Simulation summary

low quartz (SiO2), Al-B pair (AlSi–BSi), lowest-energy structure taken separately for each charge by DD-r2SCAN (remark: the pair may not be bound; not checked against measurements) -> P_min (q = -2, E_F at VBM), lowest principal value of the elastic dipole tensor P_ij (P > 0 for expansion) -3.4 eV, intermediate principal value of the force dipole tensor (elastic dipole, positive for dilation of the crystal) in the -2 charge state, E_F at the valence band top -2.7 eV, largest elastic dipole eigenvalue at charge -2, Fermi energy at the valence-band maximum (positive if the lattice expands) 2.3 eV
zinc-blende GaAs (space group F-43m), Mg on Ga's site next to Sn on Ga's site, in its lowest form at each charge by DFT (r2SCAN) -> algebraically smallest eigenvalue of P_ij, the elastic dipole tensor, in the 0 charge state (positive if the crystal expands) 8.0 eV, intermediate eigenvalue of the elastic dipole tensor in charge state 0 (positive for lattice expansion) 8.5 eV, P_1 in the 0 charge state (elastic dipole principal values ordered P_1 ≥ P_2 ≥ P_3, positive for dilatation of the crystal) 8.6 eV
MgO (space group Fm-3m), Sc on Mg's site next to interstitial H, in its lowest form at each charge by DD-r2SCAN (remark: the pair may not be bound; not checked against measurements) -> P_min (q = +2, E_F at VBM), lowest principal value of the elastic dipole tensor P_ij (P > 0 for expansion) 8.5 eV, intermediate principal value of the force dipole tensor (elastic dipole, positive for dilation of the crystal) in the +2 charge state, E_F at the valence band top 13.9 eV, largest elastic dipole eigenvalue at charge +2, Fermi energy at the valence-band maximum (positive if the lattice expands) 13.9 eV
bromellite (BeO), Na-vacancy pair (NaBe–VBe), most stable configuration on the diffusion path by DFT-PBEsol (remark: the pair may not be bound; not checked against measurements) -> P_min (q = -3, E_F at VBM), lowest principal value of the elastic dipole tensor P_ij (P > 0 for expansion) 11.2 eV, intermediate principal value of the force dipole tensor (elastic dipole, positive for dilation of the crystal) in the -3 charge state, E_F at the valence band top 32.9 eV, largest elastic dipole eigenvalue at charge -3, Fermi energy at the valence-band maximum (positive if the lattice expands) 33.4 eV
CuAu-I ordered InGaAs2, Au substituting for Ga (AuGa), ordered alloy, ground-state structure in each charge state by DFT (r2SCAN) (remark: the spin is unsure; not checked against measurements) -> algebraically smallest eigenvalue of P_ij, the elastic dipole tensor, in the 0 charge state (positive if the crystal expands) -4.9 eV, intermediate eigenvalue of the elastic dipole tensor in charge state 0 (positive for lattice expansion) 3.9 eV, P_1 in the 0 charge state (elastic dipole principal values ordered P_1 ≥ P_2 ≥ P_3, positive for dilatation of the crystal) 3.9 eV
HfZrO4 (hafnium zirconium oxide) (space group Pc), Al-Ti pair (AlHf–TiHf), ordered alloy, ground-state structure in each charge state by DD-r2SCAN (remark: not checked against measurements) -> P_min (q = -1, E_F at VBM), lowest principal value of the elastic dipole tensor P_ij (P > 0 for expansion) -13.8 eV, intermediate principal value of the force dipole tensor (elastic dipole, positive for dilation of the crystal) in the -1 charge state, E_F at the valence band top -10.2 eV, largest elastic dipole eigenvalue at charge -1, Fermi energy at the valence-band maximum (positive if the lattice expands) 2.2 eV
alpha-Al2O3, C-C pair (CO–CO), lowest-energy structure taken separately for each charge by hybrid DFT (HSE06) (remark: the supercell may bias an open shell's anisotropy; not checked against measurements) -> P_min (q = +1, E_F at VBM), lowest principal value of the elastic dipole tensor P_ij (P > 0 for expansion) 5.6 eV, intermediate principal value of the force dipole tensor (elastic dipole, positive for dilation of the crystal) in the +1 charge state, E_F at the valence band top 14.0 eV, largest elastic dipole eigenvalue at charge +1, Fermi energy at the valence-band maximum (positive if the lattice expands) 28.3 eV
zircon (ZrSiO4), Ta interstitial (Ta_i), most stable configuration on the diffusion path by hybrid DFT (HSE06) (remark: the supercell may bias an open shell's anisotropy; not checked against measurements) -> P_min (q = +2, E_F at VBM), lowest principal value of the elastic dipole tensor P_ij (P > 0 for expansion) 14.6 eV, intermediate principal value of the force dipole tensor (elastic dipole, positive for dilation of the crystal) in the +2 charge state, E_F at the valence band top 16.4 eV, largest elastic dipole eigenvalue at charge +2, Fermi energy at the valence-band maximum (positive if the lattice expands) 32.4 eV
monoclinic HfO2, Ni interstitial (Ni_i), lowest-energy structure taken separately for each charge by hybrid DFT (HSE06) (remark: the supercell may bias an open shell's anisotropy; not checked against measurements) -> P_min (q = +1, E_F at VBM), lowest principal value of the elastic dipole tensor P_ij (P > 0 for expansion) 2.7 eV, intermediate principal value of the force dipole tensor (elastic dipole, positive for dilation of the crystal) in the +1 charge state, E_F at the valence band top 8.5 eV, largest elastic dipole eigenvalue at charge +1, Fermi energy at the valence-band maximum (positive if the lattice expands) 11.6 eV
Ni (space group Fm-3m), Cr on Ni's site next to a vacancy of Ni, in the lowest form on its migration path by RPBE (remark: a rival form or path lies close; this method missed its lab check) -> lowest principal elastic dipole moment (positive sign: defect expands the lattice) -3.7 eV, intermediate eigenvalue of the elastic dipole tensor (positive for lattice expansion) -2.7 eV, elastic dipole tensor, max. principal value (> 0 for expansion) -2.3 eV
cubic Y2O3, P interstitial (P_i), most stable configuration on the diffusion path by hybrid DFT (HSE06) (remark: a rival form or path lies close; not checked against measurements) -> P_min (q = -1, E_F at VBM), lowest principal value of the elastic dipole tensor P_ij (P > 0 for expansion) 3.8 eV, intermediate principal value of the force dipole tensor (elastic dipole, positive for dilation of the crystal) in the -1 charge state, E_F at the valence band top 13.9 eV, largest elastic dipole eigenvalue at charge -1, Fermi energy at the valence-band maximum (positive if the lattice expands) 29.8 eV
Au (space group Fm-3m), In on Au's site next to a vacancy of Au, in the lowest form on its migration path by DFT-PBEsol (remark: a rival form or path lies close; this method missed its lab check) -> lowest principal elastic dipole moment (positive sign: defect expands the lattice) -4.9 eV, intermediate eigenvalue of the elastic dipole tensor (positive for lattice expansion) -4.3 eV, elastic dipole tensor, max. principal value (> 0 for expansion) -3.9 eV
β-Ga2O3, Fe-Zn pair (FeGa–ZnGa), lowest-energy structure taken separately for each charge by hybrid DFT (HSE06) (remark: the supercell may bias an open shell's anisotropy; not checked against measurements) -> algebraically smallest eigenvalue of P_ij, the elastic dipole tensor, in the 0 charge state (positive if the crystal expands) -0.9 eV, intermediate eigenvalue of the elastic dipole tensor in charge state 0 (positive for lattice expansion) 1.8 eV, P_1 in the 0 charge state (elastic dipole principal values ordered P_1 ≥ P_2 ≥ P_3, positive for dilatation of the crystal) 4.3 eV
GaN (gallium nitride), Sc-H pair (Sc_Ga–H_i), lowest-energy structure taken separately for each charge by DD-r2SCAN (remark: not checked against measurements) -> P_min (q = -1, E_F at VBM), lowest principal value of the elastic dipole tensor P_ij (P > 0 for expansion) 10.2 eV, intermediate principal value of the force dipole tensor (elastic dipole, positive for dilation of the crystal) in the -1 charge state, E_F at the valence band top 11.1 eV, largest elastic dipole eigenvalue at charge -1, Fermi energy at the valence-band maximum (positive if the lattice expands) 14.2 eV
c-BN, Mg-H pair (Mg_B–H_i), lowest-energy structure taken separately for each charge by hybrid DFT (HSE06) (remark: not checked against measurements) -> P_min (q = +1, E_F at VBM), lowest principal value of the elastic dipole tensor P_ij (P > 0 for expansion) 28.7 eV, intermediate principal value of the force dipole tensor (elastic dipole, positive for dilation of the crystal) in the +1 charge state, E_F at the valence band top 29.2 eV, largest elastic dipole eigenvalue at charge +1, Fermi energy at the valence-band maximum (positive if the lattice expands) 34.3 eV
diamond cubic Si (space group Fd-3m), Au on Si's site next to interstitial Mn, in its lowest form at each charge by DD-r2SCAN -> P_min (q = +1, E_F at VBM), lowest principal value of the elastic dipole tensor P_ij (P > 0 for expansion) 3.6 eV, intermediate principal value of the force dipole tensor (elastic dipole, positive for dilation of the crystal) in the +1 charge state, E_F at the valence band top 3.6 eV, largest elastic dipole eigenvalue at charge +1, Fermi energy at the valence-band maximum (positive if the lattice expands) 13.2 eV